Calculated properties

tetragonal Ge3IrLa (space group I4mm) / PBE (remark: without LO-TO splitting) / highest optical phonon frequency at Γ 247 1/cm